Computed values

Calculations on InBP2 (R3m) with WC yield a density of states within about 0.2 eV of the Fermi level of 0.071 states/eV per atom.
With DFT-PBEsol, we obtain for MgPbS2 (P3m1) a density of 5.713 g/cm³, a mean distance to the nearest neighbour of 2.732 Å, a lattice constant a of 3.896 Å, a lattice constant c of 19.61 Å and a mean distance from the Mg site to its 6 nearest neighbours of 2.653 Å.